Crystal; Symmetry; Case; Theory; Energy depth of the deepest N-related level [eV]; Acceptor energy level E_A measured from the top of the valence band [eV]
CaSO3; P-3; N on O's site; r2SCAN, against HSE06's band edges; 1.01; 1.01